1. NaLiBr2 (P4/mmm), on the lattice of NaLiCl2: HSE06 calculated minimum vertical band gap 6.528 eV
2. wurtzite GaN (P63mc), -1% uniaxial strain along [0001]: PBE+D3(BJ)+SOC calculated minimum vertical band gap 2.103 eV [experiment: unstrained GaN (P63mc): band gap = 3.4 eV (bulk)]
3. Zn$_2$As$_2$O$_7$ (zinc pyroarsenate) (No. 12), +2.4% biaxial strain in the (010) plane: PBE+D3(BJ) calculated minimum vertical band gap 1.980 eV
4. matlockite-type SrFBr, +5.4% shear strain between [001] and [110]: GW (G0W0@PBE) calculated minimum vertical band gap 7.580 eV
5. WTe$_2$ (tungsten telluride), two-dimensional (2D) nanosheet: PBEsol calculated minimum vertical band gap 1.195 eV
6. ordered NaCl$_{0.75}$Br$_{0.25}$ (No. 139): HSE06@PBE calculated minimum vertical band gap 5.914 eV
7. ordered Sn$_{0.5}$Ge$_{1.5}$SiN$_4$ (No. 6), +1.5% uniaxial strain along [100]: HSE06@PBE calculated minimum vertical band gap 3.314 eV
8. ordered ZnS$_{0.5}$Se$_{0.5}$ (No. 115): PBE+D3(BJ) calculated minimum vertical band gap 1.637 eV
9. ScCdInO$_4$ (No. 160), at 10 GPa: LDA calculated minimum vertical band gap 1.493 eV
10. MoSSe (No. 187): B3LYP calculated minimum vertical band gap 1.732 eV
11. CdGe$_2$I$_6$ (No. 164), +1.5% shear strain between [11-20] and [1-100]: r2SCAN+rVV10 calculated minimum vertical band gap 2.328 eV
12. ordered MgS$_{0.5}$Te$_{0.5}$ (No. 160): PBE0@PBE calculated minimum vertical band gap 2.931 eV